Calculated properties

We ran PET-OMAD-S (machine-learned potential) on Cd2PbSeTe2 (No. 8) and found that its cell volume per atom is 35.3 Å3/atom. When Bi2CuNaO2S2 (No. 115) is calculated with MACE-MPA-0+D3(BJ) (machine-learned potential), the elastic stiffness constant C44 is 19.87 GPa, the Voigt-Reuss-Hill Poisson ratio ν_VRH is 0.345, the polycrystalline longitudinal sound velocity is 4.006 km/s, the polycrystalline transverse sound velocity is 1.947 km/s and the elastic-constant Debye temperature T_D is 254.2 K. When La2O2Y (No. 139) is calculated with r2SCAN+SOC, the computed electronic band gap is 0.00 eV. We ran PET-OMat-S (machine-learned potential) on Al3Co4Ni (No. 99) and found that its cell volume per atom is 12.0 Å3/atom. We ran LDA on C8H18N2Se4 (No. 12) and found that its hole effective mass (harmonic mean over directions) is 2.311 m₀. We ran r2SCAN on Bi3SbS3 (P21/m) (+1% biaxial strain in the (100) plane) and found that its cell volume per atom is 31.9 Å3/atom. When Ga7InSe6Te2 (No. 156) (+2.4% biaxial strain parallel to (0001), zero out-of-plane strain) is calculated with r2SCAN+D3(BJ), the computed minimum vertical band gap is 0.365 eV. When BaCr2O5 (No. 59) is calculated with r2SCAN, the minimum optical phonon frequency ω_min at the Γ point (imaginary modes negative) is 51.88 cm⁻¹. We ran HSE06+D3 on pentaerythritol (C5H12O4) (under 4 GPa) and found that its (V − V_0)/V_0 is -11.34 %. When Pb3SSeTe (No. 12) ((100)-plane biaxial strain: +2.4%) is calculated with r2SCANh, the cell volume per atom is 30.8 Å3/atom. When cubic Hf3N4 (No. 220) ((110)-plane biaxial strain: -3%) is calculated with PBEsol, the strain energy per atom is 32.40 meV atom⁻¹ and the average in-plane stress (tensile positive) is -17.16 GPa. When ordered Ta0.5Nb0.5Ir3 (No. 187) ((0001)-plane biaxial strain: +1.5%) is calculated with PBEsol, the DOS within ~0.2 eV of E_F is 0.370 states/eV per atom, the strain energy per atom is 14.43 meV atom⁻¹ and the average in-plane stress (tensile positive) is 10.18 GPa. When AgCu2Se4V (No. 111) is calculated with TASK, the m_e* is 2.02 m₀. We ran MACE-MPA-0 (machine-learned potential) on Al5Co4Mo (No. 123) (-3% biaxial strain parallel to (100), zero out-of-plane strain) and found that its strain energy per atom is 28.62 meV atom⁻¹ and its average in-plane stress (tensile positive) is -13.66 GPa. When L12 FePd3 (Pm-3m) (at 5 GPa) is calculated with r2SCAN+SOC, the computed electronic band gap is 0.00 eV. Measurements on FePd3 (Pm-3m) at ambient pressure find a band gap of 0 eV (a metal, no gap). When AlCo2Mo2 (No. 71) is calculated with r2SCAN, the cell volume per atom is 13.3 Å3/atom. We ran PBEsol on AsCHf2 (No. 194) ((0001)-plane biaxial strain: -1%) and found that its cell volume per atom is 15.3 Å3/atom. We ran HSE06 on Li4HF3 (Pm-3m) (-0.75% uniaxial strain along [111]) and found that its computed minimum vertical band gap is 8.662 eV, its strain energy per atom is 0.320 meV atom⁻¹ and its stress along the uniaxial loading direction (positive for tension) is -1.053 GPa. When Fe2Pt7 (No. 162) (uniaxially strained by +1% along [0001]) is calculated with PBEsol, the lattice constant a is 4.731 Å, the length of lattice vector c is 6.724 Å, the density ρ is 18.82 g/cm^3, the average distance from each atom to its closest neighbor is 2.678 Å, the minimum first-shell coordination distance d_min of Fe is 2.676 Å and the largest Fe–ligand distance in the first coordination shell is 2.731 Å. We ran SCAN on antifluorite Mg2Ge (Fm-3m) (+1% biaxial strain in the (111) plane) and found that its strain energy per atom is 1.519 meV atom⁻¹ and its average in-plane stress (tensile positive) is 1.269 GPa. When C4H12Br4CuN2 (No. 15) (under 3 GPa) is calculated with LDA, the net spin moment is 0.04 μB per atom. When MgO10P2V2 (No. 12) (uniaxially strained by +2% along [010]) is calculated with r2SCAN, the cell volume per atom is 11.8 Å3/atom. When Ge2PbSSe2 (No. 44) (under 4 GPa) is calculated with HSE06, the computed minimum vertical band gap is 0.253 eV and the 50th-percentile optical transition energy is 2.627 eV. We ran AM05 on In3S4 (No. 227) and found that its computed electronic band gap is 0.00 eV.